formula  space group  theory  result
Rb2AgInAs2  Ibam, No. 72  r²SCAN+rVV10  effective electron mass in the c direction 0.10 m0; effective mass of electrons along the crystallographic a axis 0.11 m0; me* along b 0.17 m0
TlPb4Sb3O13  R3m, No. 160  r2SCAN meta-GGA  in-plane (ab) electron effective mass 0.36 m0; effective electron mass in the c direction 0.30 m0
ScAmO3  Pnma, No. 62  r2SCAN meta-GGA  me* along b 3.3 m0; effective mass of electrons along the crystallographic a axis 14 m0; effective electron mass in the c direction 22 m0
Cs2Np2SnSe6  C2/m  r²SCAN+rVV10  me* along b 40 m0; electron effective mass along a direction 3° from [100] 49 m0